DFT results

PBEsol predicts that the band of the O-H stretch of OH bonded to Si (2 modes per cell) at the reacting site before the step O-H* + SiHCl3 → O-SiHCl2* + HCl on amorphous SiO2 with 4.1 OH per nm² (1.5 nm² cell) (remark: not checked against measurements; one small patch, and a learned potential made the glass) has an absolute IR intensity A per cell (E-field perpendicular to the surface) of 67 km/mol.